| Formula | Symmetry | Theory | Imaginary dielectric function ε$_{2}$ (interband only) at 0.5 eV | Imaginary dielectric function ε$_{2}$ (interband only) at 0.75 eV | Imaginary dielectric function ε$_{2}$ (interband only) at 1 eV | Imaginary dielectric function ε$_{2}$ (interband only) at 1.25 eV | Imaginary dielectric function ε$_{2}$ (interband only) at 1.5 eV | Imaginary dielectric function ε$_{2}$ (interband only) at 2 eV |
|---|---|---|---|---|---|---|---|---|
| Y-Zn-Ga compound Y$_{2}$ZnGa | No. 123 | r2SCAN meta-GGA | 3.4 | 2.6 | 11 | 24 | 31 | 25 |
| Hf-Co-Ir compound Hf$_{5}$Co$_{2}$Ir | No. 140 | r2SCAN meta-GGA | 80 | 50 | 43 | 37 | 31 | 22 |